crystal  symmetry  theory  νH  polycrystalline P-wave velocity [km/s]  vt (polycrystal) [km/s]  Debye temperature ΘD from the average sound velocity [K]
Li6AsO5I  F-43m  GGA-PBEsol  0.249  5.441  3.145  454.4
NaCl-type YSb  -  r²SCAN  0.238  4.506  2.641  280.8
AuPdRhLa  Pmmm  GGA-PBEsol  0.332  4.075  2.043  259.5
AlCoCuNi  Pmmm  GGA-PBEsol  0.336  6.049  3.010  450.5